First-principles data

LaLuO3 (perovskite), unstressed Pnma phase; r2SCAN+rVV10 (remark: not checked against measurements); mean bond length of La 2.485 Å; shortest bond of La 2.366 Å; effective coordination number of La 5.8; largest displacement of La from its ideal site 0.30 Å; mean bond length of Lu 2.188 Å; shortest bond of Lu 2.176 Å